Simulation summary

Within HSE06 on r²SCAN geometries, an O atom (bonded to 2 In and 1 Ga; 3.61 Å from the defect) at an O vacancy holding one H (charge +1; as H on metal; the missing O was bonded to 2 In and 2 Zn; nearest metals Zn at 1.8 Å, In at 2.1 Å, In at 2.5 Å, Zn at 2.6 Å and In at 3.1 Å) in non-crystalline In–Ga–Zn oxide with [In]:[Ga]:[Zn] = 3:1:2 (remark: such values missed their lab check; a learned potential made the glass) is found to have a quadrupole coupling C_Q of ¹⁷O of 4.86 MHz. Within HSE, substitutional defect Mn_Se in an unsupported 2H-WSe2 sheet one monolayer thick (remark: may be a broken-symmetry spin state; such sites, shapes and spins missed their lab check) is found to have a net spin moment (charge +1) of 4 μB, a net spin moment (charge 0) of 3 μB and a net spin moment (charge -1) of 4 μB. loss of one Cl atom from adsorbed SiCl2N(CH3)2 to the surface, forming SiClN(CH3)2* and Cl*, on Si-terminated MoSi2(112) in the tetragonal phase was studied in rev-vdW-DF2 (remark: this method missed its lab check), where its activation barrier from the adsorbed reactant equals 0.21 eV. A surface Co atom (bonded to 9 Co, and to Cl of the adsorbate; 0.1 Å above the adsorbate-free surface's top heavy atom; one of 3 alike) beside reacted HCl (split into Cl (on Co) and H (on Co)) on bare Co(0001) surface (coverage 1.19 × 10¹⁴ cm⁻²) was studied in r²SCAN+rVV10 (remark: other products may be lower), where its shortest bond length Co-Co equals 2.42 Å, its longest bond length Co-Co equals 2.55 Å and its bond length Co-Cl (to the adsorbate) equals 2.32 Å. Within r²SCAN, W on an interfacial Si site (coincidence interface, Si-terminated CoSi2(111) / β-Si3N4(0001)) (1 solute per 0.49 nm², 4:1 surface unit cell match, twist angle 0°, Si3N4 strain -1.2% and -1.2%) (remark: not checked against measurements; an idealized interface, with no sites tried inside the Si3N4; the fracture surfaces are metastable) is found to have a free-surface segregation energy from a substitutional site in bulk CoSi2 (negative if bound) (solute on the CoSi2 fracture surface) of -0.41 eV. Within r²SCAN ΔSCF on r²SCAN+rVV10 geometries, a B atom (bonded to 3 F, and to O of the surface) of intact adsorbed BF3 on amorphous SiO2 with 4.1 OH per nm² (coverage 0.69 per nm²) (remark: its lab check passed, but had no case like this; one small patch, and a learned potential made the glass; the surface is metastable, as it has a lower form; at best metastable, as a reacted form is lower) is found to have a core-level B 1s binding energy (from the vacuum level of the adsorbate-free surface, calibrated to one measured line) of 200.70 eV. Ga on Zn's site next to a vacancy of In in InGaZnO4 [P2/m] (Ga and Zn ordered in rows, charge -1, spin 1/2, on the In site with 6 O at a mean 2.19 Å, about Cs symmetry) was studied in DD-PBE0 on HSE06 geometries, where its net spin on all the Ga atoms equals 0.00 electrons, its net spin on all the In atoms equals -0.01 electrons, its net spin on all the O atoms equals 1.00 electrons and its net spin on all the Zn atoms equals 0.01 electrons. An O vacancy (charge +1; the missing O was bonded to 1 In and 2 Ga; nearest metals In at 1.7 Å, Ga at 2.0 Å, Ga at 2.0 Å, Ga at 3.6 Å and Ga at 3.8 Å) in non-crystalline In–Ga–Zn oxide with [In]:[Ga]:[Zn] = 1:2:1 was studied in HSE06 on r²SCAN geometries (remark: not checked against measurements; a learned potential made the glass; this form is never the stable one in HSE06), where its standard deviation of the whole ESR pattern from In, Ga and H hyperfine splittings equals 628.6 mT, its standard deviation of the whole ESR pattern from In, Ga and H hyperfine splittings (without the nucleus that adds most) equals 9.0 mT and its participation ratio of the spin (as a share of a cell of about 170 atoms) equals 0.024. Within HSE06 on r²SCAN geometries (VASP), S on P's site at the intrinsic stacking fault on (111) in InP [F-43m] (charge +1, relative to its site in the bulk on the polar fault's lower-energy side) (remark: not checked against measurements; uncertain by about 0.005 eV from the potential step across the fault) is found to have a site energy (0.4 Å from the fault's middle towards the anion face, in hexagonal stacking) of 0.009 eV and a site energy (3.0 Å from the fault's middle towards the cation face, in hexagonal stacking) of -0.008 eV. the aqueous equilibrium [TaF2(OH)3(H2O)] + HF ⇌ [TaF3(OH)2(H2O)] + H2O was studied in r²SCAN-D4/SMD//B3LYP-D4 with no outer waters (remark: not checked against measurements, and ωB97M-V/SMD's mean absolute error on binding constants is 8.1 log units), where its log10 of the equilibrium constant at 25 °C equals 6.5. the reaction cyclo[CH(SiI)CHCHCHCH]* → (Cp)* + SiI* on Ni/Si-terminated NiSi(111) was studied in harmonic transition-state theory on rev-vdW-DF2 (remark: this method missed its lab check on barriers; the barrier may be too low, as DFT didn't follow the whole path), where its log10 of the forward rate constant in s⁻¹ (200 °C) equals 7.8, its log10 of the forward rate constant in s⁻¹ (300 °C) equals 8.9, its log10 of the forward rate constant in s⁻¹ (400 °C) equals 9.7 and its log10 of the backward rate constant in s⁻¹ (300 °C, per site at unit coverages) equals 1.0. The reaction Si-H + H2S → Si-SH + H2 of one molecule with one Si-H bond in Si44N62H26 supercell representing amorphous SiN:H with 20 at% H (attack at Si bearing 2 H and 2 N, leaving H attached to 1 Si, one 1.48 Å bond chosen as representative) was studied in PBE0-D3(BJ) on r²SCAN+rVV10 geometries (remark: the same calculation in r2SCAN+rVV10 missed its lab check on reaction energies; the glass is a bond-switching model), where its reaction energy (from the free gas and the empty glass, with the by-product removed to the gas, negative if favourable) equals -0.04 eV. the gas-phase dissociative electron attachment e⁻ + CF3CH2I → CF3CHI⁻ + H (parent molecule: 1,1,1-trifluoro-2-iodoethane) was studied in ωB97M-V//ωB97X-D3(BJ) (remark: not checked against measurements), where its thermochemical threshold energy at 0 K equals 2.21 eV. Within r²SCAN+rVV10, a Co atom (bonded to 6 O) of gaseous tris(acetylacetonato)cobalt (Co(acac)3) (isolated molecule) is found to have a bond length Co-O of 1.88 Å. gaseous SnMe2Cl2 (name: dichlorodimethyltin) was studied in binary-encounter-Bethe (BEB) theory on Hartree-Fock orbitals with an ωB97M-V threshold (remark: not checked against measurements), where its peak total electron-impact ionization cross section equals 15.4 Å² and its electron energy at the peak of the ionization cross section equals 70 eV. Within r²SCAN+rVV10, the band of the antisymmetric deformation of CH3 bonded to N (mixed with the umbrella of CH3 bonded to N; the lower in wavenumber of 2 such; 3 modes per cell) at the reacting site after the step Si-H* + Hf(NEtMe)4 → Si-Hf(NEtMe)3* + HNEtMe on Si(111) with a full monolayer of H in on-top sites (1.2 nm² supercell) (remark: the product may have lower forms) is found to have a harmonic wavenumber (intensity-weighted mean) of 1437 cm-1 and a harmonic wavenumber with D in place of H of 1034 cm-1. An O atom (bonded to 4 Zn; 3.27 Å from the defect) at an O vacancy (charge 0; the missing O was bonded to 4 Zn; nearest metals Zn at 1.7 Å, Zn at 1.9 Å, Zn at 2.1 Å, Zn at 2.8 Å and Zn at 2.9 Å) in amorphous indium-zinc oxide (1:5 In:Zn) was studied in HSE06 on r²SCAN geometries (remark: such values missed their lab check; a learned potential made the glass; it may ionize in a larger cell), where its quadrupole coupling C_Q of ¹⁷O equals 1.84 MHz. Ru at a substitutional site in body-centered cubic molybdenum was studied in RPBE (remark: the same calculation in PBEsol missed its lab check), where its isotropic principal value of the elastic dipole (positive if it expands the crystal) equals -2.7 eV. the aqueous equilibrium [Sn(OH)(H2O)5]³⁺ ⇌ [Sn(OH)2(H2O)4]²⁺ + H⁺ was studied in ωB97M-V/C-PCM//B3LYP-D4 with no outer waters and a literature proton hydration energy (remark: the same calculation in ωB97M-V/SMD missed its lab check), where its pKa at 25 °C equals -24.4. Within ωB97X-D3(BJ), gaseous Mo(CO)5(PH3)⁻ (doublet, anion of: pentacarbonyl(phosphine)molybdenum) (remark: the ion is at best metastable) is found to have a shortest Mo-C distance (center to ligand) of 1.961 Å, a longest Mo-C distance (center to ligand) of 2.038 Å, a Mo-P distance of 2.634 Å, a smallest C-Mo-C angle of 90 degrees, a largest C-Mo-C angle of 178 degrees and a smallest C-Mo-P angle of 89 degrees. gaseous SiH3OO (name: silylperoxyl radical) was studied in ωB97M-V//ωB97X-D3(BJ), where its O 2p share of the orbital emptied by vertical ionization equals 95 % and its root-mean-square radius of the orbital emptied by vertical ionization equals 1.2 Å. Nb migration by the vacancy mechanism in rock-salt TiN [Fm-3m] (path: the lowest for long-range travel, on Ti's site, paired with a vacancy of Ti) was studied in GGA-PBEsol (remark: not checked against measurements), where its migration barrier equals 4.82 eV, its migration volume (positive if pressure raises the barrier) equals 5.4 Å³, its slope of the migration barrier with tensile biaxial strain in the (001) plane (minimum over orientations) equals -373 meV/%, its slope of the migration barrier with tensile biaxial strain in the (001) plane (maximum over orientations) equals -57 meV/%, its slope of the migration barrier with tensile strain under uniaxial stress along [100] (minimum over orientations) equals -155 meV/% and its slope of the migration barrier with tensile strain under uniaxial stress along [100] (maximum over orientations) equals 108 meV/%. the gas-phase reaction [AlCl2(OH)]2 → 2 AlCl2(OH) was studied in a collision-limit estimate on PBE0-D3(BJ) (remark: not checked against measurements), where its log10 of an upper bound on the high-pressure rate constant in s⁻¹ (200 °C) equals -8.9, its log10 of an upper bound on the high-pressure rate constant in s⁻¹ (300 °C) equals -3.8 and its log10 of an upper bound on the high-pressure rate constant in s⁻¹ (400 °C) equals -0.2. one In atom on free-standing graphene with a 21.8° tilt boundary of pentagons and heptagons was studied in r²SCAN+rVV10 (remark: this method missed its lab check), where its binding energy (at its deepest site, against the free atom, positive if bound) equals 1.52 eV, its energy relative to the free atom (at the transition state for passing through) equals 7.44 eV, its energy relative to bulk In (at its deepest site) equals 1.12 eV, its energy relative to bulk In (at the transition state for passing through) equals 10.08 eV, its energy relative to an adatom on the pristine sheet (at its deepest site) equals -0.58 eV and its energy relative to an adatom on the pristine sheet (at the transition state for passing through) equals 8.38 eV. Within HSE06 (partly with r²SCAN force constants) + T-matrix and Boltzmann transport, Mo at an interstitial site in wurtzite aluminum nitride [P63mc, #186] (uncharged defects at 1E20/cm3, mean over crystal directions) (remark: the same calculation in r2SCAN missed its lab check; from a small supercell, whose images affect the defect strongly) is found to have a lattice thermal conductivity at 300 K (free paths limited by boundaries to 20 nm) of 24.3 W/(m K), a lattice thermal conductivity at 300 K (free paths limited by boundaries to 100 nm) of 45.6 W/(m K) and a lattice thermal conductivity at 300 K (free paths limited by boundaries to 1000 nm) of 74.2 W/(m K). gaseous MnH(CO)2 (name: dicarbonylhydridomanganese) was studied in ωB97M-V without VV10//ωB97X-D3(BJ) (remark: a ground state's spin is unsure), where its dipole moment equals 2.51 D. Within r²SCAN+rVV10, the polar orthorhombic Pca2_1 phase of ZrO2 with 12.5% of its cations replaced by La plane by plane in adjacent planes normal to its a axis and 3.12% of its O sites vacant for charge compensation (Zr28La4O62 supercell, cell shape and volume relaxed to zero stress) (remark: a more distorted form of the stress-free polar phase is lower) is found to have a density of 6.058 g/cm³ and an effective polar phonon frequency of 258 cm-1. [SiF(OH)3] in water (tetrahedral geometry, singlet state) was studied in ωB97M-V/SMD//B3LYP-D4 with no outer waters, where its intrinsic atomic orbital charge on Si equals 2.03 e, its intrinsic atomic orbital charge on the F ligand equals -0.59 e, its mean intrinsic atomic orbital charge per hydroxide ligand equals -0.48 e and its intrinsic atomic orbital charge on the most positive H equals 0.435 e. La_i migration in zinc blende gallium arsenide (path: the lowest for long-range travel, charge +3) was studied in GGA-PBEsol (remark: the same calculation in r2SCAN missed its lab check), where its migration volume (positive if pressure raises the barrier) equals 4.1 Å³, its slope of the migration barrier with tensile biaxial strain in the (001) plane (minimum over orientations) equals -45 meV/%, its slope of the migration barrier with tensile biaxial strain in the (001) plane (maximum over orientations) equals 33 meV/%, its slope of the migration barrier with tensile strain under uniaxial stress along [110] (minimum over orientations) equals -29 meV/% and its slope of the migration barrier with tensile strain under uniaxial stress along [110] (maximum over orientations) equals 61 meV/%. the transition state for the gas-phase ligand-exchange reaction MoO2Cl2 + Si2H6 → MoH(O)2Cl + SiH3SiH2Cl (singlet reaction channel) was studied in ωB97X-D3(BJ), where its Si-Cl distance (forming bond) equals 2.36 Å and its Si-Cl Mayer bond order (forming bond) equals 0.60. An In atom (bonded to 5 O; 3.63 Å from the defect) at an O vacancy holding two H (charge +2; as one H on metal and a hydroxyl; the missing O was bonded to 2 In and 2 Zn; nearest metals In at 2.0 Å, Zn at 2.2 Å, In at 2.4 Å, Zn at 2.7 Å and Zn at 3.1 Å) in non-crystalline In–Ga–Zn oxide with [In]:[Ga]:[Zn] = 3:1:1 was studied in r²SCAN (remark: not checked against measurements; a learned potential made the glass; without the cell's charged background, about 0.2 eV higher per unit of positive charge; with the core hole its sign may differ), where its initial-state In 1s binding-energy shift (relative to its element's mean in the defect-free film) equals -0.02 eV and its initial-state In 1s binding-energy shift (relative to the same atom without the defect) equals 0.01 eV. Within scalar-relativistic PBE0, an isolated pair of neutral K and As atoms (lowest electronic state found, head-on collision, by centre-of-mass energy) (remark: not checked against measurements) is found to have a distance of closest approach (at 1000 eV) of 0.527 Å and a distance of closest approach (at 3000 eV) of 0.3557 Å.